Relaxed structures from a DFT study of Si3H8 adsorbed on Si-terminated PtSi(011) (axes b < a < c) precovered with 6.3 Cl per nm²

They can include metastable forms and reference structures, such as a clean host or a free molecule. Learned potentials proposed many of the starting structures, and made any amorphous part.

A slab (Cl10H8Pt48Si51), relaxed in rev-vdW-DF2 with the first 48 atoms held:
117
Lattice="13.2958 0 0 -5.9615 11.8844 0 0 0 27.5" pbc="T T F"
Si 6.135 1.099 6
Si 12.101 1.52 6
Si 1.321 4.07 6
Si 7.286 4.491 6
Si -3.494 7.041 6
Si 2.472 7.462 6
Si 4.988 10.012 6
Si -2.342 10.433 6
Pt 3.877 0.831 6.859
Pt 8.06 2.352 6.859
Pt -0.938 3.802 6.859
Pt 3.245 5.323 6.859
Pt 7.544 6.773 6.859
Pt -1.569 8.294 6.859
Pt 2.729 9.744 6.859
Pt 6.912 11.265 6.859
Pt 10.164 0.376 7.21
Pt 1.167 1.826 7.21
Pt 5.35 3.347 7.21
Pt 9.648 4.797 7.21
Pt 0.535 6.318 7.21
Pt 4.834 7.768 7.21
Pt -4.279 9.289 7.21
Pt 0.019 10.739 7.21
Si 7.906 0.108 8.069
Si 10.422 2.658 8.069
Si 3.091 3.079 8.069
Si 5.607 5.629 8.069
Si -1.723 6.051 8.069
Si 0.793 8.601 8.069
Si 6.758 9.022 8.069
Si -4.021 11.572 8.069
Si 4.608 0.151 9.099
Si 7.124 2.701 9.099
Si -0.206 3.122 9.099
Si 2.31 5.672 9.099
Si 8.275 6.093 9.099
Si -2.505 8.643 9.099
Si 3.461 9.065 9.099
Si 5.977 11.615 9.099
Pt 0.567 0.984 9.958
Pt 4.866 2.433 9.958
Pt 9.049 3.955 9.958
Pt 0.051 5.405 9.958
Pt 4.234 6.926 9.958
Pt 8.533 8.376 9.958
Pt -0.58 9.897 9.958
Pt 3.719 11.347 9.958
Pt 6.937 0.469 10.276
Pt 11.185 1.975 10.283
Pt 2.142 3.44 10.276
Pt 6.354 4.942 10.264
Pt -2.679 6.413 10.263
Pt 1.532 7.897 10.295
Pt 5.797 9.38 10.296
Pt -3.261 10.868 10.269
Si 2.865 1.289 11.091
Si 8.938 1.649 11.081
Si -1.93 4.274 11.133
Si 4.108 4.643 11.117
Si 6.515 7.234 11.104
Si -0.708 7.583 11.103
Si 1.702 10.214 11.079
Si 7.791 10.568 11.086
Si 7.982 4.147 12.236
Si 0.738 4.583 12.229
Si 3.209 7.163 12.223
Si -0.448 1.245 12.291
Si 5.53 1.559 12.286
Si 9.201 7.579 12.264
Si -1.608 10.137 12.305
Si 4.393 10.557 12.277
Pt 5.648 3.845 12.891
Pt 9.944 5.292 12.896
Pt 10.526 0.988 13.07
Pt 1.553 2.414 13.052
Pt 0.874 6.849 13.103
Pt 5.177 8.329 13.117
Pt -3.955 9.893 13.052
Pt 0.405 11.275 13.079
Pt 3.561 0.425 13.197
Pt 7.84 1.869 13.169
Pt 7.263 6.411 13.165
Pt -1.774 7.88 13.169
Pt 2.45 9.338 13.151
Pt 6.676 10.832 13.167
Pt -1.197 3.449 13.278
Pt 3.057 4.942 13.264
Si 1.283 0.183 14.113
Si 3.801 2.76 14.107
Si 9.805 3.15 14.099
Si 7.446 8.683 14.106
Si 0.199 9.031 14.11
Si 2.679 11.63 14.111
Si -0.502 5.433 14.509
Si 4.547 6.446 14.494
Cl 6.218 5.522 15.535
Cl -2.092 6.528 15.522
Cl 0.755 0.451 16.09
Cl 4.178 2.542 16.125
Cl 9.304 3.387 16.094
Cl 3.488 7.146 16.143
Cl 7.866 8.524 16.125
Cl 3.103 11.333 16.107
Cl 0.538 4.759 16.178
Cl 0.038 9.172 16.162
H -2.284 11.168 16.63
H 6.565 1.03 17.777
Si -2.158 11.298 18.116
H 2.865 0.49 18.567
H -1.978 8.144 18.562
Si 5.986 0.034 18.729
H 0.927 10.729 18.782
H -4.215 8.986 18.977
Si -2.759 9.276 19.146
H 5.942 0.645 20.093
H -2.462 9.349 20.608

A slab (Cl10H8Pt48Si51), relaxed in rev-vdW-DF2 with the first 48 atoms held:
117
Lattice="13.2958 0 0 -5.9615 11.8844 0 0 0 27.5" pbc="T T F"
Si 6.135 1.099 6
Si 12.101 1.52 6
Si 1.321 4.07 6
Si 7.286 4.491 6
Si -3.494 7.041 6
Si 2.472 7.462 6
Si 4.988 10.012 6
Si -2.342 10.433 6
Pt 3.877 0.831 6.859
Pt 8.06 2.352 6.859
Pt -0.938 3.802 6.859
Pt 3.245 5.323 6.859
Pt 7.544 6.773 6.859
Pt -1.569 8.294 6.859
Pt 2.729 9.744 6.859
Pt 6.912 11.265 6.859
Pt 10.164 0.376 7.21
Pt 1.167 1.826 7.21
Pt 5.35 3.347 7.21
Pt 9.648 4.797 7.21
Pt 0.535 6.318 7.21
Pt 4.834 7.768 7.21
Pt -4.279 9.289 7.21
Pt 0.019 10.739 7.21
Si 7.906 0.108 8.069
Si 10.422 2.658 8.069
Si 3.091 3.079 8.069
Si 5.607 5.629 8.069
Si -1.723 6.051 8.069
Si 0.793 8.601 8.069
Si 6.758 9.022 8.069
Si -4.021 11.572 8.069
Si 4.608 0.151 9.099
Si 7.124 2.701 9.099
Si -0.206 3.122 9.099
Si 2.31 5.672 9.099
Si 8.275 6.093 9.099
Si -2.505 8.643 9.099
Si 3.461 9.065 9.099
Si 5.977 11.615 9.099
Pt 0.567 0.984 9.958
Pt 4.866 2.433 9.958
Pt 9.049 3.955 9.958
Pt 0.051 5.405 9.958
Pt 4.234 6.926 9.958
Pt 8.533 8.376 9.958
Pt -0.58 9.897 9.958
Pt 3.719 11.347 9.958
Pt 6.955 0.466 10.267
Pt 11.175 1.961 10.299
Pt 2.138 3.454 10.282
Pt 6.361 4.938 10.262
Pt -2.694 6.413 10.264
Pt 1.544 7.913 10.275
Pt 5.799 9.368 10.299
Pt -3.265 10.871 10.275
Si 2.855 1.3 11.085
Si 8.933 1.639 11.104
Si -1.955 4.274 11.09
Si 4.111 4.648 11.13
Si 6.518 7.225 11.103
Si -0.704 7.595 11.08
Si 1.734 10.211 11.118
Si 7.793 10.559 11.082
Si 5.514 1.564 12.24
Si 3.201 7.174 12.232
Si 4.396 10.535 12.224
Si -0.446 1.23 12.28
Si 8.034 4.192 12.262
Si 0.735 4.61 12.291
Si 9.204 7.567 12.3
Si -1.659 10.105 12.283
Pt 5.657 3.836 12.89
Pt 0.33 11.226 12.902
Pt 10.038 5.357 13.044
Pt 0.887 6.921 13.045
Pt 10.511 0.933 13.121
Pt 1.546 2.424 13.07
Pt 5.163 8.308 13.124
Pt -3.969 9.882 13.07
Pt 3.541 0.423 13.181
Pt 7.859 1.938 13.164
Pt -1.221 3.399 13.178
Pt 7.264 6.401 13.162
Pt -1.795 7.83 13.176
Pt 6.678 10.826 13.158
Pt 3.042 4.935 13.273
Pt 2.478 9.402 13.259
Si 1.279 0.183 14.115
Si 3.805 2.755 14.097
Si 9.807 3.122 14.109
Si -0.998 5.694 14.113
Si 7.431 8.676 14.118
Si 0.192 9.076 14.093
Si 4.506 6.439 14.514
Si 3.147 11.407 14.494
Cl 7.524 0.598 15.53
Cl 6.194 5.518 15.529
Cl 0.755 0.443 16.094
Cl 4.243 2.47 16.1
Cl 9.462 3.418 16.127
Cl -0.615 5.436 16.123
Cl 7.804 8.535 16.144
Cl -0.157 9.227 16.12
Cl 3.424 7.06 16.177
Cl 4.234 10.772 16.152
H -2.338 11.267 16.855
Si -2.254 11.277 18.348
H 6.271 1.32 18.478
H -2.061 8.095 18.506
H 0.912 10.861 18.647
H 2.742 0.417 18.861
H -4.297 8.895 19.004
Si 5.864 0.001 19.052
Si -2.841 9.168 19.194
H 5.875 0.11 20.542
H -2.539 9.11 20.656

A slab (Cl10H8Pt48Si51), relaxed in rev-vdW-DF2 with the first 48 atoms held:
117
Lattice="13.2958 0 0 -5.9615 11.8844 0 0 0 27.5" pbc="T T F"
Si 6.135 1.099 6
Si 12.101 1.52 6
Si 1.321 4.07 6
Si 7.286 4.491 6
Si -3.494 7.041 6
Si 2.472 7.462 6
Si 4.988 10.012 6
Si -2.342 10.433 6
Pt 3.877 0.831 6.859
Pt 8.06 2.352 6.859
Pt -0.938 3.802 6.859
Pt 3.245 5.323 6.859
Pt 7.544 6.773 6.859
Pt -1.569 8.294 6.859
Pt 2.729 9.744 6.859
Pt 6.912 11.265 6.859
Pt 10.164 0.376 7.21
Pt 1.167 1.826 7.21
Pt 5.35 3.347 7.21
Pt 9.648 4.797 7.21
Pt 0.535 6.318 7.21
Pt 4.834 7.768 7.21
Pt -4.279 9.289 7.21
Pt 0.019 10.739 7.21
Si 7.906 0.108 8.069
Si 10.422 2.658 8.069
Si 3.091 3.079 8.069
Si 5.607 5.629 8.069
Si -1.723 6.051 8.069
Si 0.793 8.601 8.069
Si 6.758 9.022 8.069
Si -4.021 11.572 8.069
Si 4.608 0.151 9.099
Si 7.124 2.701 9.099
Si -0.206 3.122 9.099
Si 2.31 5.672 9.099
Si 8.275 6.093 9.099
Si -2.505 8.643 9.099
Si 3.461 9.065 9.099
Si 5.977 11.615 9.099
Pt 0.567 0.984 9.958
Pt 4.866 2.433 9.958
Pt 9.049 3.955 9.958
Pt 0.051 5.405 9.958
Pt 4.234 6.926 9.958
Pt 8.533 8.376 9.958
Pt -0.58 9.897 9.958
Pt 3.719 11.347 9.958
Pt 6.951 0.47 10.26
Pt 11.163 1.956 10.298
Pt 2.129 3.44 10.299
Pt 6.365 4.924 10.263
Pt -2.69 6.409 10.269
Pt 1.558 7.917 10.286
Pt 5.807 9.385 10.28
Pt -3.277 10.885 10.265
Si 2.846 1.293 11.104
Si 8.924 1.637 11.101
Si -1.962 4.271 11.083
Si 4.121 4.628 11.089
Si 6.528 7.234 11.082
Si -0.689 7.591 11.075
Si 1.742 10.214 11.138
Si 7.774 10.587 11.122
Si -0.462 1.224 12.228
Si -1.647 10.092 12.233
Si 4.407 10.531 12.236
Si 5.53 1.631 12.262
Si 8.023 4.188 12.3
Si 0.724 4.615 12.283
Si 3.22 7.189 12.298
Si 9.198 7.507 12.277
Pt -3.982 9.789 12.895
Pt 0.319 11.237 12.888
Pt 5.673 3.946 13.037
Pt 10.501 0.918 13.113
Pt 1.506 2.39 13.121
Pt 10.035 5.338 13.06
Pt 0.898 6.928 13.08
Pt 5.221 8.354 13.062
Pt 3.591 0.468 13.165
Pt 7.85 1.93 13.161
Pt -1.223 3.402 13.165
Pt 3.011 4.894 13.178
Pt 7.232 6.361 13.172
Pt -1.789 7.809 13.156
Pt 2.475 9.393 13.291
Pt 6.724 10.886 13.272
Si 3.779 2.74 14.107
Si 9.808 3.104 14.116
Si -0.995 5.692 14.116
Si 4.969 6.114 14.108
Si 7.471 8.695 14.106
Si 0.171 9.097 14.088
Si 0.873 0.511 14.502
Si 3.169 11.381 14.512
Cl 7.547 0.564 15.546
Cl -3.419 11.46 15.534
Cl 4.206 2.565 16.123
Cl 9.51 3.361 16.142
Cl -0.611 5.432 16.125
Cl 4.599 6.308 16.128
Cl 7.872 8.395 16.111
Cl -0.422 9.362 16.055
Cl -0.172 1.223 16.154
Cl 4.279 10.746 16.155
H 2.359 8.361 17.185
Si 2.437 8.578 18.662
H 5.545 9.309 18.656
H 2.492 11.776 18.748
H 0.224 10.918 18.752
H 5.172 6.975 19.199
H 1.597 7.528 19.324
Si 1.608 10.69 19.267
Si 4.656 8.363 19.397
H 1.577 10.781 20.758
H 4.731 8.691 20.853

A slab (Cl10H8Pt48Si51), relaxed in rev-vdW-DF2 with the first 48 atoms held:
117
Lattice="13.2958 0 0 -5.9615 11.8844 0 0 0 27.5" pbc="T T F"
Si 6.135 1.099 6
Si 12.101 1.52 6
Si 1.321 4.07 6
Si 7.286 4.491 6
Si -3.494 7.041 6
Si 2.472 7.462 6
Si 4.988 10.012 6
Si -2.342 10.433 6
Pt 3.877 0.831 6.859
Pt 8.06 2.352 6.859
Pt -0.938 3.802 6.859
Pt 3.245 5.323 6.859
Pt 7.544 6.773 6.859
Pt -1.569 8.294 6.859
Pt 2.729 9.744 6.859
Pt 6.912 11.265 6.859
Pt 10.164 0.376 7.21
Pt 1.167 1.826 7.21
Pt 5.35 3.347 7.21
Pt 9.648 4.797 7.21
Pt 0.535 6.318 7.21
Pt 4.834 7.768 7.21
Pt -4.279 9.289 7.21
Pt 0.019 10.739 7.21
Si 7.906 0.108 8.069
Si 10.422 2.658 8.069
Si 3.091 3.079 8.069
Si 5.607 5.629 8.069
Si -1.723 6.051 8.069
Si 0.793 8.601 8.069
Si 6.758 9.022 8.069
Si -4.021 11.572 8.069
Si 4.608 0.151 9.099
Si 7.124 2.701 9.099
Si -0.206 3.122 9.099
Si 2.31 5.672 9.099
Si 8.275 6.093 9.099
Si -2.505 8.643 9.099
Si 3.461 9.065 9.099
Si 5.977 11.615 9.099
Pt 0.567 0.984 9.958
Pt 4.866 2.433 9.958
Pt 9.049 3.955 9.958
Pt 0.051 5.405 9.958
Pt 4.234 6.926 9.958
Pt 8.533 8.376 9.958
Pt -0.58 9.897 9.958
Pt 3.719 11.347 9.958
Pt 6.957 0.465 10.262
Pt 11.177 1.961 10.305
Pt 2.134 3.457 10.289
Pt 6.358 4.938 10.262
Pt -2.692 6.41 10.261
Pt 1.545 7.913 10.278
Pt 5.798 9.37 10.302
Pt -3.267 10.869 10.265
Si 2.853 1.303 11.074
Si 8.936 1.637 11.1
Si -1.95 4.271 11.097
Si 4.109 4.649 11.135
Si 6.516 7.226 11.101
Si -0.702 7.592 11.08
Si 1.737 10.21 11.118
Si 7.789 10.563 11.082
Si 5.52 1.571 12.233
Si 3.197 7.176 12.235
Si 4.394 10.539 12.231
Si -0.446 1.232 12.29
Si 8.033 4.192 12.26
Si 0.736 4.61 12.301
Si 9.199 7.558 12.295
Si -1.651 10.1 12.274
Pt 5.657 3.839 12.895
Pt 0.335 11.231 12.893
Pt 10.042 5.358 13.034
Pt -3.966 9.873 13.043
Pt 10.513 0.935 13.136
Pt 1.544 2.415 13.088
Pt 0.884 6.926 13.055
Pt 5.159 8.311 13.126
Pt 3.551 0.417 13.152
Pt 7.859 1.93 13.154
Pt -1.22 3.403 13.197
Pt 7.257 6.399 13.16
Pt -1.798 7.83 13.17
Pt 6.683 10.83 13.168
Pt 3.041 4.935 13.28
Pt 2.471 9.405 13.268
Si 1.308 0.159 14.107
Si 3.807 2.748 14.095
Si 9.793 3.131 14.106
Si -1.001 5.702 14.116
Si 7.432 8.673 14.116
Si 0.178 9.092 14.101
Si 4.498 6.446 14.519
Si 3.142 11.409 14.495
Cl 7.532 0.592 15.542
Cl 6.186 5.514 15.525
Cl 1.023 0.272 16.142
Cl 4.254 2.405 16.087
Cl 9.336 3.498 16.091
Cl -0.636 5.511 16.137
Cl 7.808 8.513 16.139
Cl -0.273 9.331 16.103
Cl 4.255 10.761 16.137
Cl 3.422 7.066 16.186
H 12.069 2.335 16.788
Si -0.887 2.423 18.238
H 8.777 1.067 18.331
H 0.579 2.682 18.372
H 6.288 11.141 18.542
H -1.629 3.578 18.831
Si 11.754 0.441 19.311
Si 9.412 0.404 19.508
H 2.92 10.896 19.615
H 12.354 0.376 20.68
H 9.02 1.162 20.734

A slab (Cl10Pt48Si48), relaxed in rev-vdW-DF2 with the first 48 atoms held:
106
Lattice="13.2958 0 0 -5.9615 11.8844 0 0 0 27.5" pbc="T T F"
Si 6.135 1.099 6
Si 12.101 1.52 6
Si 1.321 4.07 6
Si 7.286 4.491 6
Si -3.494 7.041 6
Si 2.472 7.462 6
Si 4.988 10.012 6
Si -2.342 10.433 6
Pt 3.877 0.831 6.859
Pt 8.06 2.352 6.859
Pt -0.938 3.802 6.859
Pt 3.245 5.323 6.859
Pt 7.544 6.773 6.859
Pt -1.569 8.294 6.859
Pt 2.729 9.744 6.859
Pt 6.912 11.265 6.859
Pt 10.164 0.376 7.21
Pt 1.167 1.826 7.21
Pt 5.35 3.347 7.21
Pt 9.648 4.797 7.21
Pt 0.535 6.318 7.21
Pt 4.834 7.768 7.21
Pt -4.279 9.289 7.21
Pt 0.019 10.739 7.21
Si 7.906 0.108 8.069
Si 10.422 2.658 8.069
Si 3.091 3.079 8.069
Si 5.607 5.629 8.069
Si -1.723 6.051 8.069
Si 0.793 8.601 8.069
Si 6.758 9.022 8.069
Si -4.021 11.572 8.069
Si 4.608 0.151 9.099
Si 7.124 2.701 9.099
Si -0.206 3.122 9.099
Si 2.31 5.672 9.099
Si 8.275 6.093 9.099
Si -2.505 8.643 9.099
Si 3.461 9.065 9.099
Si 5.977 11.615 9.099
Pt 0.567 0.984 9.958
Pt 4.866 2.433 9.958
Pt 9.049 3.955 9.958
Pt 0.051 5.405 9.958
Pt 4.234 6.926 9.958
Pt 8.533 8.376 9.958
Pt -0.58 9.897 9.958
Pt 3.719 11.347 9.958
Pt 6.94 0.468 10.27
Pt 11.186 1.974 10.285
Pt 2.141 3.442 10.279
Pt 6.352 4.943 10.265
Pt -2.679 6.413 10.264
Pt 1.534 7.897 10.301
Pt 5.796 9.382 10.299
Pt -3.263 10.866 10.265
Si 2.861 1.291 11.082
Si 8.939 1.649 11.077
Si -1.928 4.273 11.133
Si 4.106 4.645 11.121
Si 6.513 7.235 11.104
Si -0.704 7.579 11.103
Si 1.705 10.213 11.083
Si 7.789 10.569 11.09
Si 7.981 4.148 12.234
Si 0.74 4.589 12.236
Si 3.204 7.164 12.228
Si -0.447 1.243 12.295
Si 5.531 1.563 12.277
Si 9.198 7.575 12.261
Si -1.607 10.131 12.298
Si 4.39 10.553 12.283
Pt 5.648 3.844 12.892
Pt 9.945 5.29 12.894
Pt -3.956 9.889 13.043
Pt 10.526 0.981 13.075
Pt 1.554 2.412 13.059
Pt 0.87 6.852 13.126
Pt 5.174 8.329 13.12
Pt 0.406 11.281 13.058
Pt 3.562 0.419 13.173
Pt 7.842 1.87 13.163
Pt 7.261 6.41 13.165
Pt -1.778 7.875 13.162
Pt 2.442 9.34 13.164
Pt 6.678 10.835 13.178
Pt -1.194 3.446 13.277
Pt 3.057 4.942 13.272
Si 1.298 0.175 14.114
Si 3.805 2.752 14.104
Si 9.806 3.148 14.096
Si 7.446 8.682 14.108
Si 0.18 9.047 14.117
Si 2.67 11.632 14.114
Si -0.505 5.427 14.516
Si 4.547 6.446 14.498
Cl 6.218 5.513 15.533
Cl -2.096 6.52 15.523
Cl 0.9 0.402 16.125
Cl 4.217 2.447 16.105
Cl 9.306 3.389 16.091
Cl 7.866 8.511 16.125
Cl -0.136 9.323 16.138
Cl 3.048 11.358 16.123
Cl 0.526 4.749 16.188
Cl 3.504 7.153 16.154
